DFT results

rutile GeO2 [P42/mnm], Ni on Ge's site, charge -1, spin 1/2, about D2h symmetry | DD-PBE0 on HSE06 geometries | net spin on all the Ge atoms 0.01 electrons | net spin on all the Ni atoms 0.90 electrons | net spin on all the O atoms 0.09 electrons